Calculated properties

[r²SCAN+rVV10] C16H14N2OS (P21): C 2p electron count per atom (filled states) = 2.8, occupied C 2p band centre relative to the VBM = -5.32 eV, H 1s electron count per atom (filled states) = 0.7, occupied H 1s band centre relative to the VBM = -5.62 eV, O 2p electron count per atom (filled states) = 4.6, occupied O 2p band centre relative to the VBM = -3.96 eV
[r²SCAN+rVV10] La6Ge2Te3S (C2/m, No. 12): ħω_p (intraband, unscreened) = 3.11 eV, smallest principal value of unscreened ħω_p = 2.74 eV, lowest plasmon energy = 13.47 eV, opaque-surface solar absorptance α_sol = 66 %, visible light transmission (VLT) through a 10 nm film = 51 %, hyperbolic spectral bandwidth Δ(ħω) = 0.00 eV